| Formula | Case | Method | Remark | Lattice constant a [Å] | Lattice constant b [Å] | Lattice constant c [Å] | Volume per formula unit [Å³] | Mean bond angle at the anions that join octahedra [degrees] | Largest deviation of a cell angle from 90° [degrees] |
|---|---|---|---|---|---|---|---|---|---|
| perovskite cell of 8 BaTiO3 units with co-substitution of 1 Ba by Na and 1 Ti by Ta | one quasirandom supercell, relaxed to zero stress, Cm, pseudocubic axes chosen so that a ≤ b ≤ c | DFT-PBEsol | not checked against measurements | 3.986 | 3.986 | 3.989 | 63.39 | 173.0 | 0.2 |